Calculated properties

1. CuPt7 (Fm-3m): HISS electronic density of states near the Fermi level (within about 0.4 eV) 0.749 states/eV per atom
2. VTiC (I-4m2), (100) surface plane, film thickness 8.2 Å: rMS-RPBEl calculated energy band gap 0.0 eV
3. Al4Ni3Ru (P4/mmm): r2SCAN+rVV10 calculated energy band gap 0.0 eV
4. Hf2Zn2Ga (Cmmm): HSE06 electronic density of states near the Fermi level (within about 0.2 eV) 0.322 states/eV per atom